Calculated properties

GGA-PBEsol run on Sc5Ge3 (P63/mcm, no. 193), -1.5% (0001) biaxial strain (remark: doubtful: the average over energy may be far from the value at the Fermi level itself, and can even change the other way) finished: density of states N(E) averaged over approximately EF ± 0.4 eV = 0.630 states/eV per atom
r2SCAN-L run on Li7Cu (Cmmm, no. 65) finished: calculated electronic band gap = 0.0 eV
GGA-PBEsol run on HfNi4Au (F-43m, no. 216) finished: density of states N(E) averaged over approximately EF ± 0.2 eV = 0.638 states/eV per atom, G_VRH = 100.7 GPa, E_VRH = 261.5 GPa, C11 = 334.2 GPa, C12 = 156.8 GPa, C44 = 109.7 GPa
HSE12s run on K2AlGaSe4 (C2, no. 5), ordered, space group C2, 33% unlike pairs (remark: doubtful: it includes the strain energy of another functional's geometry) finished: relative energy taking the C2 atomic ordering with 100% unlike-species pairs as zero = -0.860 meV per atom
r²SCAN run on Mn2CuSnS4 (I-42m, no. 121) finished: magnetic moment per atom = 0.0 μB per atom
SCAN run on HfSnSe2Te2 (Pm, no. 6), -1% (001) biaxial strain finished: density of states N(E) averaged over approximately EF ± 0.4 eV = 0.261 states/eV per atom
GGA-PBEsol run on CaSiBr6 (R-3, no. 148) (remark: doubtful) finished: effective mass of electrons = 2.05 mₑ
Stillinger-Weber (force field) run on 4H-ZnS, under uniaxial strain of -1% in the [0001] direction finished: strain energy = 0.407 meV per atom, stress along the uniaxial loading direction (positive for tension) = -0.675 GPa